Calculated properties

Q: What does r²SCAN give for a (001) slab of bismuth sulfate (Bi₂(SO₄)₃) (C2/c, no. 15) (Bi termination above O)?
A: The perpendicular relaxation of the outermost bismuth atoms away from the slab's central plane is -0.35 Å.

Task: estimate the r²SCAN+rVV10 with HSE06 band edges result for an interstitial H atom in AuAlSe₂ (Ibam, no. 72) (remark: further charges may be stable).
Answer: ε(-/+) − Ev 0.91 eV and Ec − ε(-/+) 1.12 eV

Task: estimate the r²SCAN+rVV10 result for the BaAg₄Te₃ (001) surface (P4/mmm, no. 123) (half a layer of Ba termination above Te).
Answer: direction-averaged surface stress (tensile positive) -1.1 N/m

Task: estimate the r²SCAN result for the (10-11) surface of Ba4HfRu3O12 (R-3m) (ending in half a plane of Hf over Ba).
Answer: surface energy σ 1.34 J/m2

Task: estimate the r²SCAN with HSE06 band edges result for a Si-for-B substitution in alpha-lithium orthoborate.
Answer: PL band width W(300 K) for hole capture by the -1 state 1.00 eV

Task: estimate the r²SCAN with HSE06 band edges result for an As-for-Ge substitution in barium tetragermanate (BaGe₄O₉) (P321, no. 150) (on the 6g position, fractional coordinates 0.15, 0.66, 0.59) (remark: The perfect crystal gains by a distortion that a defect or a carrier set off in another calculation, so it is probably unstable at 0 K, and these numbers are for the undistorted form).
Answer: PL band width W(300 K) for hole capture by the -1 state 0.77 eV

Q: What does r²SCAN give for P on Si's site next to interstitial F in 4H-SiC (P63mc)?
A: The ε(0/2+) − Ev is 0.11 eV.

Task: estimate the r²SCAN result for La₃FeGaS₇ (P6₃, no. 173).
Answer: calculated minimum vertical gap between the valence and conduction bands 0.94 eV

Task: estimate the r²SCAN result for the ZnTi₆N₄ (130) surface (Cmcm, no. 63) (2 Zn termination above 3 Ti).
Answer: E_vac − EF 3.50 eV

Task: estimate the r²SCAN result for hexagonal Al₄SiC₄.
Answer: distance to the convex hull 51 meV per atom, energy of cohesion 5.69 eV/atom and crystallographic density Dx 3.03 g/cm^3
Experiment gives it a density of 3.03 g/cm³ (hexagonal).

Task: estimate the r²SCAN result for the Sn₃GeO₅ (001) surface (P2₁, no. 4) (half a layer of Sn termination above Sn).
Answer: perpendicular relaxation of the outermost tin atoms away from the slab's central plane -0.26 Å

Task: estimate the r²SCAN+rVV10 result for the (10-1) surface of Ca6Sb3P (P21/c) (ending in Ca over Ca and Ca).
Answer: calculated forbidden gap width at the crystal surface 1.06 eV